rev-vdW-DF2 run on hydroxylated α-cristobalite SiO2(101) (single silanols, 4.9 OH/nm²), band of the Hf-S stretch of SH bonded to Hf (mixed with the torsion of SH bonded to Hf; one mode per cell) at the reacting site after the step O-HfBr3* + H2S → O-HfBr2(SH)* + HBr (earlier: HfBr4 binds at O-H and loses Br as HBr), 1.6 nm² surface cell (remark: the product may have lower forms) finished: ⟨d⟩ of the stretching bonds = 2.479 angstrom